Compound & Symmetry & Case & Theory & Remark & Defect formation energy [eV] \\
\hline
Sc2I3 & C2/m & neutral I vacancy (site 1 of 3), 30-atom cell, Sc-rich & HSE06+D3(BJ) & doubtful: it includes the strain energy of another functional's geometry & 1.35 \\
Ba3ScNb2O9 & P-3m1 & neutral Sc-on-Nb antisite, 45-atom cell, from the pure elements & HSE06 & doubtful: it includes the strain energy of another functional's geometry & -3.45 \\
Ti$_4$NbC$_3$N$_2$ & R$\bar{3}$m, No. 166 & neutral niobium vacancy defect (Vac$_\text{Nb}$), pure-element reservoirs, 40-atom supercell & r2SCAN & - & 5.73 \\
Pb$_7$SnS$_8$ & P4/mmm, No. 123 & neutral sulfur-on-lead antisite defect (S$_\text{Pb}$) (site 4 of 4), pure-element reservoirs, 32-atom supercell & BEEF-vdW & doubtful: the cell's symmetry or starting geometry may have kept it from a lower structure & 4.01 \\
CePdSb$_2$ & P4/nmm, No. 129 & neutral antimony vacancy defect (Vac$_\text{Sb}$) (4-fold site), pure-element reservoirs, 32-atom supercell & MACE-MPA-0 (machine-learned potential) & - & 2.18 \\
Zr6NiGa2 & P-62m & neutral Ga interstitial, 27-atom cell, from the pure elements & r2SCAN & doubtful & 0.75 \\
BaMnS$_2$O$_8$ & P321, No. 150 & neutral interstitial lithium (Li$_\text{i}$), pure-element reservoirs, 36-atom supercell & BEEF-vdW & doubtful: it includes the strain energy of another functional's geometry & 0.20 \\
CsCl-type CaPd & Pm$\bar{3}$m, No. 221 & neutral calcium vacancy defect (Vac$_\text{Ca}$), 32-atom supercell, Ca-rich conditions & PET-OMat-S (machine-learned potential) & - & 2.63 \\
Ga$_5$Al$_3$Se$_4$S$_4$ & P3m1, No. 156 & neutral sulfur vacancy defect (Vac$_\text{S}$) (site 2 of 4), pure-element reservoirs, 48-atom supercell & LDA & doubtful: it includes the strain energy of another functional's geometry & 3.34 \\
HfCoSi & Pnma, No. 62 & neutral cobalt self-interstitial (Co$_\text{i}$), pure-element reservoirs, 24-atom supercell & r2SCAN & - & 2.59 \\
MgMoPd$_6$ & P4/mmm, No. 123 & neutral magnesium vacancy defect (Vac$_\text{Mg}$), pure-element reservoirs, 32-atom supercell & r²SCAN+SOC & doubtful: it includes the strain energy of another functional's geometry & 3.01 \\
In$_3$Al$_4$As$_7$ & Cm, No. 8 & neutral arsenic vacancy defect (Vac$_\text{As}$) (site 5 of 7), pure-element reservoirs, 42-atom supercell & LDA & doubtful: it includes the strain energy of another functional's geometry & 2.63 \\